Q: What does r2SCAN+rVV10 give for a neutral Ga interstitial in Zr4FeGa [P4/mcc] (24-atom cell)?
A: The density of states within about 0.4 eV of the Fermi level is 0.994 states/eV per atom.